Calculated properties

* ClO₂Rb (Cmcm), with the lattice vectors of CsO₂Cl: PBEsol (remark: without LO-TO splitting) highest-frequency Γ mode without LO–TO splitting 817 cm^-1
* Cs3TaSeTe3 (R3m): PET-OMat-S (machine-learned potential) (remark: without LO-TO splitting) highest-frequency Γ mode without LO–TO splitting 274 cm^-1